Computed values

According to r2SCAN, layered hexagonal (held flat) Al0.67Sc0.33N with Lu on 2.08% of the cation sites (stress-free, one quasi-random Al31Sc16LuN48 cell) (remark: the same calculation in HSE06 missed its lab check) has a calculated band gap Eg (counting any defect levels) of 1.80 eV.
At the HSE06 on r2SCAN+rVV10 geometries level, wurtzite Al0.75Sc0.25N doped with 16.7% Ga on the cation sites ((0001)-oriented film at -2% biaxial strain, single Al28Sc12Ga8N48 special quasirandom structure) (remark: this method missed its lab check) shows a calculated band gap Eg (counting any defect levels) of 4.90 eV.
At the HSE06 on r2SCAN+rVV10 geometries level, m-phase ZrO2 (P21/c) with a cerium content of 12.5% of all cations (Zr28Ce4O64 SQS supercell, one configuration, matched to the polar phase's (001) plane at 0% biaxial strain, own lowest-energy orientation) (remark: not checked against measurements) shows a calculated band gap Eg (counting any defect levels) of 4.06 eV.
According to DD-PBE0 on r2SCAN+rVV10 geometries, TiO2 (anatase) (film orientation: (112), biaxial strain: +0.5%, SG: C2/c) (remark: not checked against measurements) has a calculated band gap Eg of 3.49 eV.
At the r2SCAN+rVV10 level, Pca2₁ Hf0.5Zr0.5O2 with 6.25% Ti on the cation sites ((001)-oriented film at +1% biaxial strain, single Hf15Zr15Ti2O64 special quasirandom structure) (remark: not checked against measurements) shows a calculated band gap Eg (counting any defect levels) of 3.40 eV.
At the r2SCAN+rVV10 level, (In, Ta)-codoped t-Hf0.5Zr0.5O2 (P42/nmc) with dopants on 12.5% and 12.5% of cation sites, respectively (zero external stress, random alloy modelled by one Hf12Zr12In4Ta4O64 SQS) (remark: not checked against measurements) shows a calculated band gap Eg (counting any defect levels) of 4.23 eV.
According to HSE06 on r2SCAN+rVV10 geometries, polar orthorhombic HfO2 (space group Pca2_1) with 6.25% of the cations replaced by Y and 6.25% by Nb ((001)-oriented film at 0% biaxial strain, single Hf28Y2Nb2O64 special quasirandom structure) (remark: not checked against measurements) has a calculated band gap Eg (counting any defect levels) of 4.66 eV.
According to PBEsol, a single GeSe sheet adopting the SnS crystal structure (subjected to +1% biaxial strain, after structural optimization of a polar input geometry) (remark: not checked against measurements) has a calculated band gap Eg of 0.98 eV.
At the HSE06 on r2SCAN+rVV10 geometries level, m-phase HfO2 (P21/c) with a cerium content of 6.25% of all cations (Hf30Ce2O64 SQS supercell, one configuration, matched to the polar phase's (111) plane at -2% biaxial strain, own lowest-energy orientation) (remark: not checked against measurements; the monoclinic phase is strongly distorted) shows a calculated band gap Eg (counting any defect levels) of 4.18 eV.
At the HSE06 on r2SCAN+rVV10 geometries level, charge-compensated Gd/Ti co-doped polar orthorhombic Hf0.5Zr0.5O2 (Pca2_1) with Gd on 12.5% and Ti on 6.25% of cation sites and vacancies on 3.12% of O sites (unstressed, one Hf13Zr13Gd4Ti2O62 SQS, uniform polarization inversion, SA-type oxygen displacement across the cation planes, Pbcm structure on the path) (remark: the polar phase is strongly distorted; 4f levels left out) shows a calculated band gap Eg (at the transition state) of 4.65 eV.
At the r2SCAN+rVV10 level, wurtzite ZnO doped with 25% Cd on the cation sites ((0001)-oriented film at -1% biaxial strain, single Zn36Cd12O48 special quasirandom structure) (remark: the same calculation in HSE06 missed its lab check) shows a calculated band gap Eg (counting any defect levels) of 0.74 eV.
At the HSE06 on r2SCAN+rVV10 geometries level, ZrO2:Y,Nb (3.12 and 3.12 cat%, respectively) in the monoclinic P21/c phase (zero external stress, random alloy modelled by one Zr30YNbO64 SQS) (remark: not checked against measurements) shows a calculated band gap Eg (counting any defect levels) of 4.60 eV.
At the LDA level, lanthanum and fluorine co-doped monoclinic Hf0.5Zr0.5O2 (P21/c) with cation-site and anion-site dopant fractions of 12.5% and 6.25% respectively (zero external stress, random alloy modelled by one Hf14Zr14La4O60F4 SQS) (remark: not checked against measurements) shows a calculated band gap Eg (counting any defect levels) of 3.95 eV.
According to HSE06 on r2SCAN+rVV10 geometries, rock salt Al0.67Sc0.33N with Be on 2.08% of the cation sites and O on 2.08% of the anion sites (stress-free, one quasi-random Al31Sc16BeN47O cell) (remark: this method missed its lab check) has a calculated band gap Eg (counting any defect levels) of 2.60 eV.
At the HSE06 on r2SCAN+rVV10 geometries level, tetragonal (P42/nmc) HfO2 with Mg on 6.25% of the cation sites and compensating vacancies on 3.12% of the O sites (stress-free, one quasi-random Hf30Mg2O62 cell) (remark: not checked against measurements; the tetragonal cell is distorted, and is tetragonal only on average) shows a calculated band gap Eg (counting any defect levels) of 6.04 eV.
According to HSE06 on r2SCAN+rVV10 geometries, GaN with 16.7% cation-site Lu doping in the layered-hexagonal (h-BN-type) phase, layers held planar (εxx = εyy = 0% referred to the wurtzite phase's (0001) plane, one SQS realization, Ga40Lu8N48) (remark: this method missed its lab check) has a calculated band gap Eg (counting any defect levels) of 2.92 eV.
According to DD-PBE0 on r2SCAN+rVV10 geometries, a periodic (001) heterostructure of alternating SrTiO3 and CaZrO3 perovskite layers (alternating 1 and 1 cation planes, zero stress, space group Pc) (remark: not checked against measurements) has a calculated band gap Eg of 4.64 eV.
At the HSE06 on r2SCAN+rVV10 geometries level, the 8-formula-unit cell of α-PbO2-phase TiO2 containing 4 Sc and 4 Ta in place of Ti atoms (lowest-energy configuration in the search, zero-stress geometry, symmetry P2/c) (remark: not checked against measurements; the α-PbO2-type cell's phonons weren't tested) shows a calculated band gap Eg of 5.84 eV.
At the HSE06 on r2SCAN+rVV10 geometries level, wurtzite GaN with La on 16.7% of the cation sites ((0001) film at +3% biaxial strain, one quasi-random Ga40La8N48 cell) (remark: this method missed its lab check) shows a calculated band gap Eg (counting any defect levels) of 2.40 eV.
At the HSE06 on r2SCAN+rVV10 geometries level, rutile TiO2 with 2 Ga for Ti and 1 O vacancy in 8 formula units (lowest arrangement found, (110) film clamped to the lattice of RuO2, space group P1) (remark: not checked against measurements; for one orientation of the dopants) shows a calculated band gap Eg of 3.62 eV.
At the PBEsol level, polar orthorhombic (Pca21) HfO2 with Ti on 12.5% of the cation sites ((001) film at 0% biaxial strain, one quasi-random Hf28Ti4O64 cell) (remark: not checked against measurements) shows a calculated band gap Eg (counting any defect levels) of 2.92 eV.
According to r2SCAN, Mg-Ti codoped zincblende AlN with 25% and 25% of the cations replaced, respectively (zero external stress, random alloy modelled by one Al24Mg12Ti12N48 SQS) (remark: the same calculation in HSE06 missed its lab check) has a calculated band gap Eg (counting any defect levels) of 1.45 eV.
According to HSE06 on r2SCAN+rVV10 geometries, rock salt AlN with Zn on 12.5% of the cation sites and Ti on 12.5% of the cation sites (stress-free, one quasi-random Al36Zn6Ti6N48 cell) (remark: this method missed its lab check) has a calculated band gap Eg (counting any defect levels) of 2.00 eV.
At the HSE06 on r2SCAN+rVV10 geometries level, perovskite SrTiO3 with 1 Zr for Ti in 4 formula units ((001) film at +2% biaxial strain, space group P1) (remark: not checked against measurements; for one orientation of the dopants) shows a calculated band gap Eg of 4.17 eV.